Computed values

compound	space group	case	method	remark	result
ordered Hf0.4Zr0.6O2	No. 166	-	DFT (PBE)	-	mean atomic volume 11 Å³ per atom
ordered Sc0.5Ga0.5N	No. 123	-	PET-OMAD-S (machine-learned potential)	-	mean atomic volume 10 Å³ per atom
PbSi2C3	I-4m2	-	DFT (PBEsol)	-	lowest ω_opt(Γ) (< 0 if imaginary) 141.4 cm⁻¹
Zr2Ru5FeB2	No. 127	-	DFT (PBE)	-	maximum local spin moment 2.700 μB
VH2	No. 139	with the lattice vectors of CrH2	DFT (PBEsol)	-	electronic density of states near the Fermi level (within about 0.4 eV) 0.439 states/eV per atom; maximum zone-centre vibrational frequency of the computational cell 1538 cm⁻¹
ordered Si0.5Ge0.3Sn0.2	No. 160	+2.4% uniaxial deformation along [0001], cell otherwise fixed	DFT-LDA	-	computed energy gap 0.0 eV
Ba2SrZr3O9	No. 38	-	DFT (r2SCAN)	doubtful: it includes the strain energy of another functional's geometry	E_f -3.6 eV/atom
ordered Na0.25Li1.75O	No. 8	-	WC	doubtful	direction-averaged hole mass m_h (harmonic mean) 2.963 mₑ
InGa5Te6	-	sheet	DFT-LDA	-	direction-averaged hole mass m_h (harmonic mean) 0.370 mₑ
NiPO4	No. 152	-	MACE-MPA-0 (machine-learned potential)	without LO-TO splitting	highest Γ-point phonon frequency 879 cm⁻¹
ScPb2BiO6	No. 123	-	PBE0	-	computed min. direct gap 1.677 eV
ordered Zn0.5Cd0.5PbO2	No. 99	-	hybrid DFT (HSE06)	-	computed energy gap 2.2 eV